Calculated properties

Compound, System, Method, Remark, Transition level below conduction band (-1/-2) [eV], Transition level above valence band (-1/-2) [eV]
a-InGaZnO4 (cooled at 3 K/ps) with interstitial O, "at a site where it rests at charge 0 as a peroxide ion, with O bonded to Zn at 1.97 Å, Ga at 2.11 Å, In at 2.29 Å, and O bonded to Zn at 2.08 Å, Zn at 2.14 Å", DD-PBE0, "a learned potential made the glass; not checked against measurements, and a related check on crystals missed; a single hole may be bound too weakly; one site in one model", 1.68, 1.85